First-principles data

With r²SCAN+rVV10, we obtain for the reaction O-Co(C5H5)* + H2S → O-Co(SH)* + CpH (co-reactant's ligand exchange; following O-H* + CoCp2 → O-Co(C5H5)* + CpH; the grafted Co is bonded to one O and one OH of the surface) on hydroxylated (101) surface of α-cristobalite SiO2, 4.9 OH nm⁻², all single silanols (A = 1.63 nm² per surface cell) (remark: the reference surface isn't in its lowest form) a length of the new Co-S bond in the product of 2.19 Å.